Computed values

the transformation of S(O)$_{2}$(OH)(OOH) plus Si(OH)$_{2}$(GeH$_{3}$)$_{2}$ into H$_{2}$SO$_{4}$ plus Si(OH)$_{2}$(GeH$_{3}$)(OGeH$_{3}$) under aqueous conditions (in pure water, 1 M undissociated molecules, continuum solvation only) was studied in ωB97M-V/SMD//B3LYP-D4 (remark: checked against only a few measurements), where its Gibbs energy of reaction at 25 °C equals -492.3 kJ/mol and its electronic energy of reaction equals -496.8 kJ/mol.
Within ωB97M-V/C-PCM//B3LYP-D4, the aqueous reaction HF + H4O4Si2 (SMILES O[Si]1(O)O[SiH2]O1) → SiF(OH)2(OSiH2OH) (undissociated molecules at 1 mol/L in pure water, no explicit solvent) (remark: checked against only a few measurements) is found to have a Gibbs energy of reaction at 25 °C of -117.9 kJ/mol.
Within PBE0-D3(BJ)/SMD//B3LYP-D4, the transformation of H$_{2}$O$_{2}$ plus SiH$_{4}$ into H$_{2}$O plus SiH$_{3}$(OH) under aqueous conditions (in pure water, 1 M undissociated molecules, continuum solvation only) (remark: checked against only a few measurements) is found to have a Gibbs energy of reaction at 25 °C of -406.2 kJ/mol.
the aqueous reaction H2O + Sn(OH)2(CH3)(OSn(OH)2(CH3)) → Sn(OH)3(CH3) + Sn(OH)3(CH3) (undissociated molecules at 1 mol/L in pure water, no explicit solvent) was studied in ωB97M-V/C-PCM//B3LYP-D4 (remark: checked against only a few measurements), where its Gibbs energy of reaction at 25 °C equals -7.2 kJ/mol.